Formula	Symmetry	Theory	Result
RbAuTe	Pmma	HSEsol	calculated E_gap 1.46 eV
UMnB4	Pbam	r2SCAN meta-GGA	ρ 9.43 g/cc; formation energy with respect to competing phases 11 meV atom⁻¹; cohesive energy 6.13 eV atom⁻¹; DOS(EF) 0.45 per eV per atom
CuNi4O5	C2/m	r2SCAN meta-GGA	ρ 6.85 g/cc; formation energy with respect to competing phases 14 meV atom⁻¹; cohesive energy 4.74 eV atom⁻¹
Ba5H2Se3F10	P1	HSE06 hybrid DFT	calculated direct gap Eg^dir 2.39 eV